At the DFT (r2SCAN) level, a (100) film of Ni₅Pd₂Co₂ (~10 Å thick, indexed on the ordered crystal's axes, outermost Co replaced by Mn) shows a density of states within about 0.2 eV of the Fermi level of 0.932 states/eV per atom, a spin polarisation near the Fermi level of -68.36 % and a largest spin moment on one atom of 4.159 μB.
According to DFT-PBEsol, CoCdMgAs₂O₈ (P1, triclinic) (remark: doubtful) has an electron effective mass of 7.36 m_e.
At the hybrid DFT (HSE06) level, the (010) surface of Ta2Ti3C5 (Immm) (8.7 Å film) (remark: doubtful: it includes the strain energy of another functional's geometry) shows a surface energy of 1.76 J/m2.
At the hybrid DFT (HSE06) level, a (100) film of RhPt5 (about 10 Å thick, with Pd for the outermost Pt) shows a work function of 5.10 eV.
According to hybrid DFT (HSE06), a Zr-on-W substitution (next to 6 Si, 2 Ti and 4 W) in V₃Ti₃W₂Si₈ (Pmm2, orthorhombic) (on 1 of 4 sublattice sites) has a density of states within about 0.4 eV of the Fermi level of 0.349 states/eV per atom.
At the DFT (r2SCAN) level, Zn₄HgSeTe₄ (Cm, monoclinic) shows a volume of 28.5 Å³/atom.
At the DFT (r2SCAN) level, a neutral O vacancy (4-fold site) in TiScSr₂O₆ (C2/m, monoclinic) (30-atom host supercell, chemical potentials taken from the elemental phases) shows a formation energy of -0.41 eV.
According to DFT (r2SCAN), RuSc₇N₈ (P4/mmm, tetragonal) (well-separated dopants) has a shortest distance between the two Ru atoms of 4.452 Å.
According to DFT (LDA), the (110) surface of CoCuAl2 (Fm-3m) (10.2 Å film) has a density of states within about 0.2 eV of the Fermi level of 0.608 states/eV per atom.
According to r2SCAN+D3(BJ), AlIn₂NAs₂ (100) (I4̄m2, tetragonal) (film thickness 7.9 Å) has an electron affinity of 4.65 eV.
At the HISS level, the (100) surface of MgTl2Cl4 (C2/m) (11.6 Å film) shows a theoretical band gap of 4.60 eV.
At the DFT-PBEsol level, a Cu-on-Zn substitution in LiNbO3-type TiZnO₃ (R3c, rhombohedral) (on 1 of 8 sublattice sites) shows a substitution energy of 2.26 eV.
At the hybrid DFT (HSE06) level, CaB₂S₄ (Cc, monoclinic) shows a theoretical widest gap near the Fermi level of 3.572 eV and a theoretical gap between filled and empty levels of 3.572 eV.
According to TM, a Mg-on-In substitution in L12 InPt₃ (on 1 of 8 sublattice sites) has a density of states within about 0.4 eV of the Fermi level of 0.712 states/eV per atom.
At the hybrid DFT (HSE06) level, a (110) film of ZnPd₂Ta (~8 Å thick, outermost Pd replaced by Pt) shows a density of states within about 0.2 eV of the Fermi level of 0.544 states/eV per atom.
According to DFT-PBEsol, a Ge-on-In substitution (site 1 of 2) in MnIn₂ZnO₆ (R3, rhombohedral) (on 1 of 8 sublattice sites) has a net spin moment of the cell of 11.06 μB and a largest spin moment on one atom of 2.359 μB.
According to hybrid DFT (HSE06), a (001) film of CsHg2GaSe4 (about 9 Å thick (on the ordered crystal's own axes), with Cd for the outermost Hg) has a theoretical smallest direct gap of 2.643 eV.
According to hybrid DFT (HSE06), a neutral Mo vacancy in Ti3MoSi4 (Pmmm) (32-atom cell) has a density of states within about 0.4 eV of the Fermi level of 0.461 states/eV per atom.
At the rMS-RPBEl level, WVAsP (010) (Pmn2₁, orthorhombic) (film thickness 11.4 Å) shows a work function of 4.65 eV.
According to DFT (r2SCAN), Pd4Cu3Sn2 (C2/m) has a shortest distance between two atoms of 2.522 Å.
According to DFT (r2SCAN), a Nb-on-Ti substitution in TiBaN₂ (P4/nmm, tetragonal) (on 1 of 8 sublattice sites) has a lattice constant a of 4.003 Å, a lattice constant c of 8.026 Å, a mean distance from the doped site to its nearest neighbour of 1.855 Å and a change in volume per atom of 0.721 %.
According to HISS, U₂SbN₂ (101) (I4/mmm, tetragonal) (film thickness 3.6 Å) (remark: doubtful) has a work function of 3.17 eV.
At the DFT-PBEsol level, a Nb-on-Sc substitution (site 2 of 2) in Sc₈GeAs₅ (I4̄, tetragonal) (on 1 of 16 sublattice sites) shows a density of states within about 0.4 eV of the Fermi level of 0.773 states/eV per atom.
At the hybrid DFT (HSE06) level, Sn₂GaPtBa (I4mm, tetragonal) shows a density of states within about 0.4 eV of the Fermi level of 0.307 states/eV per atom, a shear modulus (Hill average) of 33.31 GPa, a Young's modulus (Hill average) of 85.67 GPa, an elastic constant C11 of 108.5 GPa, an elastic constant C12 of 34.57 GPa and an elastic constant C13 of 51.46 GPa.
According to DFT (LDA), TaFeBa₂O₆ (P4/mmm, tetragonal) (remark: not the ground state) has a density of states within about 0.4 eV of the Fermi level of 0.217 states/eV per atom, a spin polarisation near the Fermi level of -43.23 % and a largest spin moment on one atom of 3.353 μB.
According to DFT-PBEsol, a Ni-on-Ga substitution in chalcopyrite GaCuSe₂ (on 1 of 10 sublattice sites) (remark: doubtful: the moment doesn't fit the electron count, so bands are partly filled on this k-mesh) has a net spin moment of the cell of 2.15 μB and a largest spin moment on one atom of 0.940 μB.
At the DFT-PBEsol level, a P-on-Te substitution in PtSeTe (P2₁/m, monoclinic) (dopant: P, 25%) shows a density of states within about 0.4 eV of the Fermi level of 0.273 states/eV per atom.
At the DFT (LDA) level, Pt4SeS3 (Pm-3m) (remark: doubtful: it includes the strain energy of another functional's geometry) shows a formation energy of -0.09 eV/atom.
According to DFT (r2SCAN), TiCsTeSe (Cc, monoclinic) has a shear modulus (Hill average) of 5.59 GPa, a Young's modulus (Hill average) of 14.66 GPa, a largest spin moment on one atom of 0.882 μB, an energy of mixing from CsTiTe2 and CsTiSe2 in the C2/c structure of 3.381 meV/atom, a Poisson's ratio (Hill average) of 0.312 and a longitudinal speed of sound in a polycrystal of 2.245 km/s.
According to DFT (r2SCAN), Rh₂BaSb (R3̄m, rhombohedral) has a formation energy of -0.62 eV/atom.
At the optB88-vdW level, a neutral P vacancy in Pa₃P₄ (I4̄3d, cubic) (28-site supercell) shows a density of states within about 0.4 eV of the Fermi level of 1.631 states/eV per atom.
At the vdW-DF-C09 level, a Ru-on-Si substitution in Ni₂ZrSi₂ (I4/mmm, tetragonal) (on 1 of 10 sublattice sites) (remark: doubtful: it includes the strain energy of another functional's geometry) shows a substitution energy of 2.80 eV.